Relaxed structures from a DFT study of interstitial H near the interface of ZrO2/SiO2 on Si(001)

They can include metastable forms and reference structures, such as a clean host or a free molecule. Learned potentials proposed many of the starting structures, and made any amorphous part.

A periodic cell (H5O130Si122Zr33, charge +1), relaxed in HSE06:
290
Lattice="10.8885 0 0 0 10.8885 0 1.0815 -0.3679 38.1182" pbc="T T T"
O 2.861 2.711 0.143
O 8.326 8.097 0.218
Si 4.025 3.846 0.296
Si 9.454 9.263 0.314
Si 1.606 1.713 0.437
Si 1.99 7.041 0.425
Si 4.094 9.368 0.448
Si 7.211 6.957 0.521
Si 7.499 1.806 0.59
Si 9.176 3.568 0.638
Si 2.83 0.04 1.644
Si 0.235 8.144 1.587
Si 8.462 0.016 1.734
Si 5.665 2.781 1.676
Si 3.023 5.445 1.744
Si 8.31 5.376 1.83
Si 5.632 8.177 1.76
Si 0.105 2.748 1.864
Si 4.27 1.373 3.001
Si 9.781 6.785 3.032
Si 1.529 9.527 3.031
Si 1.555 4.143 3.092
Si 4.341 6.789 3.149
Si 7.025 9.561 3.069
Si 9.778 1.286 3.206
Si 6.921 4.098 3.183
Si 5.626 0.019 4.405
Si 2.925 2.729 4.399
Si 2.914 8.179 4.407
Si 8.399 8.16 4.394
Si 8.348 2.699 4.456
Si 0.214 5.478 4.465
Si 0.249 10.832 4.516
Si 5.642 5.459 4.56
Si 1.603 1.365 5.81
Si 6.982 1.354 5.8
Si 4.249 4.071 5.825
Si 9.73 4.082 5.796
Si 1.57 6.836 5.803
Si 7.055 6.83 5.829
Si 4.284 9.535 5.785
Si 9.732 9.49 5.818
Si 8.361 -0.009 7.135
Si 2.949 0.01 7.179
Si 0.212 2.722 7.153
Si 5.637 2.72 7.157
Si 8.393 5.442 7.184
Si 2.911 5.464 7.156
Si 0.206 8.151 7.182
Si 5.661 8.185 7.16
Si 4.315 1.37 8.544
Si 9.716 1.354 8.497
Si 1.562 4.108 8.512
Si 6.999 4.074 8.517
Si 4.295 6.803 8.513
Si 1.571 9.52 8.519
Si 7.028 9.54 8.525
Si 9.746 6.8 8.557
Si 11.057 -0.029 9.847
Si 5.695 0.016 9.89
Si 8.348 2.701 9.872
Si 2.956 2.778 9.855
Si 5.65 5.439 9.879
Si 11.102 5.437 9.905
Si 2.953 8.174 9.878
Si 8.369 8.17 9.897
Si 1.563 1.372 11.09
Si 9.687 4.079 11.215
Si 1.589 6.814 11.24
Si 6.991 6.808 11.24
Si 4.358 9.526 11.222
Si 7.029 1.352 11.308
Si 4.319 4.099 11.291
Si 9.709 9.53 11.286
Si 2.972 0.082 12.418
Si 11.063 2.648 12.45
Si 2.972 5.51 12.626
Si 8.344 5.458 12.593
Si 11.112 8.168 12.598
Si 8.334 -0.046 12.716
Si 5.68 2.724 12.675
Si 5.686 8.17 12.656
Si 1.532 4.035 13.725
Si 1.676 9.601 13.762
Si 4.282 1.307 13.948
Si 9.788 1.318 13.948
Si 7.021 4.115 14.044
Si 9.734 6.813 13.954
Si 4.265 6.905 14.078
Si 7.01 9.472 14.174
Si 2.626 2.514 15.082
Si 10.936 5.173 15.083
Si 0.569 0.182 15.175
Si 8.731 2.963 15.209
Si 3.291 8.768 15.23
Si 5.101 10.393 15.247
Si 5.87 5.755 15.342
Si 8.248 7.843 15.493
O 1.572 1.389 15.624
O 9.843 4.08 15.694
O 7.069 6.763 15.796
H 0.828 5.793 16.176
O 3.047 3.33 16.427
O 8.18 2.201 16.551
O 11.216 10.25 16.582
H 5.373 -0.069 16.651
O 2.51 8.658 16.706
O 5.165 5.373 16.764
O 8.913 8.094 16.992
Si 1.303 9.365 17.542
Si 7.886 2.712 18.05
Si 2.592 3.392 17.971
O 6.476 3.503 17.996
O 10.051 5.934 18.049
O 1.079 4.001 18.119
Si 5.328 4.623 18.169
Si 9.807 7.525 18.225
O 11.245 8.259 18.246
O 9.233 3.498 18.533
O 2.655 1.911 18.593
O 3.832 4.202 18.662
Si 10.513 4.509 18.673
O 1.975 10.263 18.715
O 7.556 1.491 19.034
O 5.943 5.544 19.36
Si 2.06 0.763 19.531
O 9.064 7.772 19.684
O 11.447 1.255 19.937
O 6.685 10.105 20.06
Si 7.563 0.567 20.337
O 10.721 4.728 20.261
O 9.139 0.246 20.614
O 2.936 0.6 20.884
Si 6.363 5.175 20.875
Si 10.432 1.028 21.143
O 7.817 4.555 21.191
Si 9.221 7.997 21.28
Zr 5.993 8.791 21.332
O 5.27 4.142 21.52
O 6.337 6.643 21.584
O 7.058 1.249 21.711
O 10.354 8.982 21.717
O 3.255 5.76 21.779
Zr 9.731 4.467 21.868
O 10.06 2.405 21.985
O 4.152 8.239 21.999
O 9.358 6.589 22.135
O 7.852 8.537 22.072
O 2.821 3.159 22.235
Si 3.881 4.357 22.279
O 1.558 7.698 22.256
O 11.17 0.32 22.415
Si 3.023 7.187 22.477
O 5.454 10.236 22.658
Zr 3.092 1.052 22.791
Zr 0.712 9.242 23.214
O 11.286 4.778 23.255
Zr 7.584 6.616 23.375
O 2.621 9.974 23.377
Zr 6.577 0.861 23.593
O 4.848 1.896 23.656
O 1.637 1.846 23.905
O 3.86 4.561 23.945
O 6.464 5.003 23.927
Zr 10.456 1.568 24.05
O 8.852 4.875 24.019
O 8.424 1.991 24.113
O 3.348 7.194 24.145
O 5.894 7.597 24.151
Zr 4.458 9.192 24.212
Zr 1.853 3.854 24.295
Zr 10.414 6.034 24.816
O 11.461 7.848 24.776
O 10.648 10.642 24.836
O 8.724 7.444 24.852
O 6.212 10.163 25.003
Zr 7.516 3.619 25.131
Zr 5.049 5.923 25.083
O 3.694 0.331 25.245
O 11.009 3.078 25.404
O 6.553 1.692 25.613
O 1.374 5.499 25.562
Zr 4.521 2.182 25.81
O 2.715 3.088 26.123
O 5.595 4.014 26.065
Zr 2.13 7.34 26.112
O 3.711 8.764 26.132
O 6.718 6.256 26.425
O 3.761 6.033 26.635
O 8.613 9.779 26.612
O 9.771 5.981 26.689
Zr 6.815 -0.248 26.863
Zr 8.309 7.578 26.856
Zr 10.529 10.432 26.9
O 1.479 0.796 27.034
O 8.003 3.735 27.032
O 1.282 9.139 27
Zr 3.035 10.462 27.039
O 9.95 1.467 27.178
Zr 0.941 2.738 27.288
O 4.714 0.911 27.489
O 6.536 8.804 27.683
Zr 6.519 4.907 27.992
O 1.866 6.841 28.141
O 9.984 7.917 28.111
O 7.251 1.136 28.315
O 10.4 3.912 28.343
Zr 8.884 2.486 28.534
Zr 3.377 5.46 28.54
O 4.892 3.673 28.595
O 2.209 3.814 28.726
O 8.024 6.189 28.659
Zr 9.959 5.879 28.87
O 5.225 6.372 28.917
O 2.773 9.63 29.018
O 10.567 10.283 29.012
Zr 11.712 8.495 29.119
Zr 5.602 1.908 29.322
O 0.846 1.771 29.513
O 7.294 3.469 29.543
Zr 5.834 8.272 29.522
O 5.418 10.363 29.779
O 3.756 1.411 30.058
O 11.035 6.958 30.26
O 9.227 1.857 30.431
Zr 2.27 2.719 30.421
O 3.105 5.852 30.574
O 7.402 8.19 30.583
H 3.525 6.718 30.741
Zr 3.652 10.25 30.651
Zr 10.8 0.405 30.751
O 9.534 4.673 30.923
O 4.407 8.346 31.041
O 0.917 9.369 31.048
O 5.855 2.51 31.395
Zr 7.919 3.268 31.56
O 1.136 3.899 31.697
O 1.851 0.927 31.802
O 3.571 3.565 32.027
Si 10.6 4.574 32.119
Si 7.689 8.438 32.15
O 7.05 4.952 32.267
O 9.808 0.03 32.443
O 9.156 7.913 32.43
Zr 11.138 7.946 32.382
O 7.381 9.984 32.495
Si 4.811 2.714 32.632
O 2.405 7.331 32.611
Zr 2.536 5.293 32.672
O 7.83 1.741 32.797
O 11.227 5.889 32.804
O 3.28 9.921 32.831
O 4.162 1.284 33.029
O 6.509 7.618 32.986
Si 8.353 0.257 33.111
Si 2.725 0.532 33.145
O 9.892 3.593 33.23
O 4.733 6.009 33.182
Si 6.386 5.961 33.309
Zr 4.104 8.029 33.278
O 5.368 3.397 34.001
O 11.161 8.787 34.158
O 1.929 0.762 34.494
O 2.45 5.269 34.601
O 8.22 0.084 34.725
O 7.21 5.844 34.703
Si 10.034 3.444 34.902
O 3.466 7.647 35.091
O 11.546 2.882 35.267
O 8.831 2.507 35.384
O 9.657 4.915 35.442
O 9.269 7.466 35.444
O 3.479 2.541 35.5
Si 5.096 2.834 35.538
O 6.211 1.636 35.628
Si 1.969 1.927 35.643
Si 10.741 8.174 35.59
Si 7.813 1.286 35.732
Si 8.508 6.055 35.678
Si 2.448 6.489 35.678
O 11.838 7.03 35.899
O 5.414 3.81 36.801
O 10.796 9.233 36.834
O 1.89 1.227 37.093
O 2.836 5.889 37.123
O 8.131 0.849 37.235
O 7.894 5.972 37.17
H 5.811 9.566 37.344
H 10.71 3.616 37.412
O 4.087 7.87 38.093

A periodic cell (H5O130Si122Zr33, charge -1), relaxed in HSE06:
290
Lattice="10.8885 0 0 0 10.8885 0 1.0815 -0.3679 38.1182" pbc="T T T"
O 3.016 8.236 -0.004
O 2.86 2.707 0.21
Si 4.039 3.829 0.31
O 8.315 8.088 0.271
Si 9.458 9.239 0.292
Si 1.597 1.709 0.443
Si 1.998 7.026 0.391
Si 7.194 6.946 0.533
Si 4.101 9.365 0.459
Si 7.51 1.767 0.56
Si 9.175 3.55 0.641
Si 0.241 8.122 1.57
Si 2.824 0.031 1.65
Si 8.477 -0.003 1.731
Si 5.68 2.75 1.669
Si 3.025 5.439 1.737
Si 8.302 5.357 1.832
Si 5.629 8.171 1.782
Si 0.098 2.735 1.881
Si 4.274 1.358 3.003
Si 9.783 6.771 3.024
Si 1.524 9.507 3.028
Si 1.559 4.136 3.091
Si 7.032 9.554 3.073
Si 9.775 1.269 3.217
Si 6.921 4.072 3.185
Si 4.333 6.777 3.157
Si 5.628 0.007 4.411
Si 2.927 2.719 4.399
Si 8.402 8.145 4.394
Si 2.908 8.168 4.415
Si 8.346 2.682 4.467
Si 0.213 5.466 4.465
Si 0.249 10.814 4.519
Si 5.638 5.44 4.559
Si 6.977 1.342 5.811
Si 1.602 1.353 5.81
Si 4.245 4.06 5.831
Si 9.73 4.07 5.8
Si 1.563 6.824 5.81
Si 7.053 6.814 5.827
Si 4.282 9.523 5.79
Si 9.73 9.476 5.824
Si 8.358 -0.023 7.143
Si 2.948 0 7.184
Si 0.212 2.709 7.157
Si 5.633 2.71 7.167
Si 8.39 5.43 7.188
Si 2.905 5.453 7.163
Si 11.09 8.139 7.192
Si 5.659 8.171 7.163
Si 9.713 1.343 8.503
Si 1.556 4.096 8.521
Si 6.996 4.065 8.525
Si 4.291 6.792 8.519
Si 1.567 9.512 8.525
Si 7.023 9.527 8.534
Si 4.308 1.362 8.553
Si 9.739 6.788 8.567
Si 5.689 0.009 9.898
Si 11.054 -0.038 9.856
Si 8.346 2.691 9.881
Si 2.949 2.768 9.869
Si 5.645 5.429 9.888
Si 11.094 5.425 9.916
Si 2.949 8.165 9.884
Si 8.363 8.158 9.909
Si 1.554 1.364 11.106
Si 9.68 4.067 11.231
Si 1.583 6.806 11.246
Si 4.349 9.522 11.229
Si 7.023 1.344 11.317
Si 4.313 4.093 11.303
Si 6.983 6.797 11.254
Si 9.704 9.522 11.295
Si 2.961 0.072 12.435
Si 11.056 2.639 12.472
Si 8.332 5.443 12.609
Si 2.965 5.508 12.636
Si 11.108 8.158 12.607
Si 8.328 -0.053 12.725
Si 5.675 2.718 12.688
Si 5.677 8.168 12.661
Si 1.531 4.031 13.74
Si 1.664 9.593 13.781
Si 4.275 1.302 13.959
Si 9.774 1.309 13.969
Si 9.726 6.802 13.959
Si 7.006 4.107 14.07
Si 4.252 6.915 14.084
Si 7.004 9.463 14.181
Si 2.625 2.512 15.104
Si 10.929 5.167 15.095
Si 0.555 0.172 15.199
Si 8.714 2.947 15.241
Si 3.28 8.775 15.259
Si 5.099 10.391 15.257
Si 5.848 5.762 15.353
Si 8.248 7.837 15.501
O 1.561 1.385 15.608
O 9.834 4.07 15.682
O 7.065 6.757 15.786
H 0.828 5.793 16.177
O 3.04 3.306 16.451
O 8.176 2.186 16.579
O 11.219 10.26 16.607
H 5.381 -0.066 16.655
O 2.51 8.685 16.73
O 5.101 5.422 16.753
O 8.923 8.102 16.976
Si 1.306 9.388 17.594
O 6.482 3.588 17.898
Si 2.58 3.386 18.006
O 10.049 5.942 18.013
Si 7.856 2.749 18.071
O 1.066 4.006 18.104
Si 5.312 4.669 18.166
Si 9.801 7.528 18.237
O 11.241 8.262 18.247
O 9.225 3.514 18.518
O 2.641 1.917 18.638
O 3.827 4.214 18.656
Si 10.505 4.528 18.687
O 1.978 10.286 18.752
O 7.429 1.581 19.071
O 5.935 5.597 19.326
Si 2.066 0.776 19.62
O 9.032 7.778 19.659
O 11.447 1.253 19.988
O 6.615 10.153 20.055
O 10.725 4.775 20.249
Si 7.509 0.602 20.352
O 9.104 0.296 20.488
Si 6.376 5.264 20.856
O 2.945 0.626 20.953
Si 10.358 1.054 21.144
O 7.822 4.614 21.114
Si 9.217 8.045 21.262
Zr 5.957 8.886 21.411
O 5.284 4.232 21.495
O 6.363 6.738 21.534
O 10.403 8.996 21.601
O 3.24 5.811 21.731
O 7.074 1.232 21.757
O 4.109 8.278 21.827
O 10.004 2.451 21.939
Zr 9.717 4.496 21.875
O 9.348 6.642 22.122
O 7.874 8.629 22.063
O 1.544 7.737 22.237
O 2.887 3.202 22.259
Si 3.906 4.441 22.279
O 10.967 0.311 22.447
Si 3.021 7.248 22.428
O 5.309 10.362 22.693
Zr 3.22 1.098 22.888
O 11.282 4.786 23.2
Zr 0.696 9.283 23.19
Zr 7.583 6.714 23.377
O 2.588 10.014 23.401
Zr 6.543 0.907 23.67
O 4.919 2.029 23.681
O 1.606 1.835 23.793
O 3.857 4.702 23.917
O 6.464 5.126 23.887
O 8.852 4.903 23.967
Zr 10.439 1.585 24.084
O 8.403 2.036 24.103
O 3.358 7.295 24.093
O 5.874 7.7 24.088
Zr 1.891 3.844 24.244
Zr 4.413 9.288 24.287
O 11.441 7.891 24.741
Zr 10.429 6.058 24.756
O 10.65 -0.23 24.861
O 8.715 7.462 24.858
O 6.25 10.169 25.001
Zr 7.502 3.666 25.062
Zr 5.029 6.02 25.079
O 3.766 0.384 25.245
O 11.047 3.106 25.364
O 1.401 5.532 25.451
O 6.56 1.714 25.677
O 2.756 3.056 25.983
O 5.62 4.115 25.955
Zr 2.08 7.345 26.101
O 3.677 8.776 26.142
Zr 4.624 2.281 26.15
O 6.696 6.293 26.436
O 9.849 6.05 26.643
O 8.601 9.728 26.641
O 3.733 6.121 26.656
O 8.044 3.718 26.95
Zr 8.314 7.559 26.896
Zr 10.497 10.434 26.914
Zr 6.775 10.59 26.91
O 1.498 0.816 26.996
O 1.276 9.14 27.03
O 9.97 1.478 27.138
Zr 3.024 10.472 27.053
Zr 1.009 2.761 27.268
O 4.808 0.653 27.535
O 6.461 8.769 27.748
Zr 6.528 4.807 27.924
O 5.108 3.167 28.136
O 1.545 6.734 28.059
O 9.95 7.981 28.172
O 7.383 1.045 28.313
O 10.437 3.934 28.298
O 2.343 3.834 28.45
Zr 8.924 2.494 28.505
O 8.12 6.077 28.577
Zr 3.269 5.728 28.665
Zr 10.077 5.904 28.803
O 5.314 6.088 29.017
O 10.625 10.366 29.017
H 3.592 7.653 29.06
Zr 0.829 8.557 29.132
O 2.704 9.87 29.077
Zr 5.703 1.692 29.393
O 0.941 1.92 29.509
O 7.3 3.422 29.531
Zr 5.605 8.13 29.49
O 5.427 10.496 29.868
O 3.772 1.556 30.065
Zr 2.391 3.014 30.333
O 11.076 6.988 30.282
O 9.281 1.884 30.409
O 2.909 5.146 30.536
O 7.212 8.066 30.556
Zr 10.913 0.522 30.737
Zr 3.628 10.404 30.713
O 9.563 4.631 30.946
O 0.894 9.39 31.058
O 4.475 8.549 31.168
O 5.863 2.525 31.424
Zr 7.929 3.282 31.532
O 1.955 0.893 31.79
O 1.092 3.72 31.832
Si 7.657 8.407 32.062
O 3.536 3.429 32.239
Si 10.605 4.507 32.154
O 7.092 4.957 32.292
O 9.146 7.903 32.309
Zr 11.13 7.904 32.301
O 9.891 0.109 32.436
O 7.465 9.979 32.393
O 2.419 7.246 32.459
Zr 2.532 5.22 32.633
Si 4.841 2.623 32.684
O 7.85 1.737 32.771
O 11.236 5.844 32.791
O 3.179 9.872 32.932
Si 8.406 0.255 33.045
O 6.539 7.623 33.023
O 4.25 1.151 33.073
Si 2.736 0.513 33.177
O 4.751 5.979 33.167
Zr 4.07 8.002 33.171
O 9.842 3.605 33.302
Si 6.393 5.969 33.306
O 5.436 3.31 34.047
O 11.146 8.705 34.138
O 1.917 0.823 34.502
O 2.432 5.224 34.607
O 8.227 0.062 34.674
O 7.182 5.82 34.733
Si 10.013 3.437 34.941
O 3.412 7.635 35.048
O 11.531 2.903 35.343
O 8.834 2.472 35.445
O 9.619 4.884 35.538
O 9.247 7.437 35.478
O 3.503 2.528 35.566
Si 5.126 2.786 35.564
Si 2.44 6.466 35.633
Si 10.739 8.118 35.565
Si 7.83 1.226 35.717
O 6.223 1.572 35.715
Si 1.97 1.959 35.656
Si 8.473 6.035 35.694
O 11.821 6.983 35.947
O 5.445 3.771 36.835
O 10.783 9.194 36.822
O 1.887 1.239 37.114
O 2.859 5.884 37.104
O 8.172 0.76 37.227
O 7.849 5.98 37.199
H 10.75 3.624 37.444
H 5.833 9.571 37.371
